First-principles data

CrC (Cmcm) (using the CrB cell parameters) was studied in r²SCAN (remark: without LO-TO splitting), where its maximum zone-center phonon frequency (no LO-TO splitting) equals 573 cm⁻¹.